{"formula": "CsRbAuF6", "sg": "Cm", "xc": "OFR2", "remark": "doubtful: the average over energy may be far from the value at the Fermi level itself, and can even change the other way", "DOS near EF (about ±0.2 eV) [states/eV per atom]": 0.595}
{"formula": "CsCuTe", "sg": "P63/mmc, no. 194", "xc": "BEEF-vdW", "directionally averaged hole effective mass (harmonic mean) [m_0]": 0.172, "isotropic shear modulus μ (Hill approximation) [GPa]": 15.20, "Young's modulus (Voigt–Reuss–Hill average) [GPa]": 37.55, "single-crystal elastic constant C11 [GPa]": 55.67, "single-crystal elastic constant C12 [GPa]": 19.34}